First-principles data

a 3-atom Mo cluster on TiN(111), with a full layer of O in the places of the next N, and H on one O in three, lowest flat-lying form; r2SCAN+rVV10 (remark: an idealized termination; the flat form isn't level); smallest Mo-Mo separation within the cluster 2.18 angstrom; nearest-neighbour distance to surface O 2.06 angstrom; sum of the Bader charges of the cluster atoms 0.85 e; net Hirshfeld spin moment of the cluster 0.9 μ_B; E<sub>adh</sub>, frozen free-cluster reference (positive = bound) 3.39 eV
supported Mo_6 cluster on Ru(0001) with a quarter-monolayer (2×2) adlayer of hcp-site O, lowest in energy among the heaped or upright isomers; r2SCAN+rVV10 (remark: the slab's magnetism may be an artefact; the heaped form may be barely stable, or a saddle); smallest Mo-Mo separation within the cluster 2.38 angstrom; nearest-neighbour distance to surface O 2.08 angstrom; sum of the Bader charges of the cluster atoms 2.28 e; net Hirshfeld spin moment of the cluster 0.0 μ_B; E<sub>adh</sub>, frozen free-cluster reference (positive = bound) 12.84 eV
a 3-atom Mo cluster on monolayer 1T-SnS2, lowest flat-lying form; r2SCAN+rVV10 (remark: the flat form isn't level); smallest Mo-Mo separation within the cluster 2.09 angstrom; nearest-neighbour distance to surface S 2.31 angstrom; sum of the Bader charges of the cluster atoms 1.77 e; net Hirshfeld spin moment of the cluster 0.1 μ_B; E<sub>adh</sub>, frozen free-cluster reference (positive = bound) 6.48 eV
2-atom Mo cluster on α-cristobalite SiO<sub>2</sub>(101) at 4.9 F nm⁻², lowest-energy 2D structure, lying flat; r2SCAN+rVV10; smallest Mo-Mo separation within the cluster 2.01 angstrom; nearest-neighbour distance to surface F 2.77 angstrom; sum of the Bader charges of the cluster atoms 0.14 e; net Hirshfeld spin moment of the cluster 0.0 μ_B; E<sub>adh</sub>, frozen free-cluster reference (positive = bound) 0.38 eV